BaMg9In2 in No. 141
functional: r²SCAN
first-neighbor distance r(Mg–In): 3.00 Å
first-neighbor distance r(Ba–Mg): 3.84 Å